Calculated properties

- tetragonal In4Ag2Sc in P4/mmm, Cd substituting for In, 1-in-16 replacement: PBEsol density of states within about 0.4 eV of the Fermi level 0.369 states/eV per atom
- hexagonal Sn3Pd2RuMg3 in P-62m: HSE06 density of states within about 0.4 eV of the Fermi level 0.334 states/eV per atom
- tetragonal Ni12Au2Co13 in I4/mmm, long dopant–dopant distance: PBEsol density of states within about 0.4 eV of the Fermi level 1.067 states/eV per atom, spin polarisation near the Fermi level -63.53 %, net spin moment of the cell 28.48 μB, largest spin moment on one atom 1.741 μB, interaction energy of the pair (negative for attraction) -0.160 eV
- trigonal ZrHfCS in P-3m1: optB88-vdW density of states within about 0.4 eV of the Fermi level 0.222 states/eV per atom
- V5B6 in Cmmm, Fe substituting for V (site 2 of 3), 1 in 20: PBEsol density of states within about 0.4 eV of the Fermi level 0.407 states/eV per atom, spin polarisation near the Fermi level 0.08 %, net spin moment of the cell 1.703 μB, largest spin moment on one atom 1.308 μB
- tetragonal PdRh3Y4 in P4/mmm: HSE06 density of states within about 0.4 eV of the Fermi level 0.437 states/eV per atom
- rhombohedral InScTe2 in R3m, neutral vacant Te site (site 1 of 2), periodic cell with 28 atoms: PBEsol (remark: doubtful: the average over energy may be far from the value at the Fermi level itself, and can even change the other way) density of states within about 0.4 eV of the Fermi level 0.306 states/eV per atom
- Ti2Zr2MoC5 in R3m, neutral C vacancy (site 3 of 5), 40-atom cell: HSE06 density of states within about 0.4 eV of the Fermi level 0.204 states/eV per atom
- theta-TaN in P-6m2, B substituting for N, 1-in-18 replacement: PBEsol density of states within about 0.4 eV of the Fermi level 0.273 states/eV per atom
- orthorhombic SnAu3Ba2Sb4 in C222, Y substituting for Ba, 1-in-6 replacement: SOGGA11 density of states within about 0.4 eV of the Fermi level 0.320 states/eV per atom
- tetragonal AlPt3Y2Si4 in P-4m2, neutral vacant Pt site (4-fold site), periodic cell with 30 atoms: r2SCAN-L density of states within about 0.4 eV of the Fermi level 0.306 states/eV per atom
- orthorhombic BiPd3 in Pmma: vdW-DF3-opt2 density of states within about 0.4 eV of the Fermi level 0.539 states/eV per atom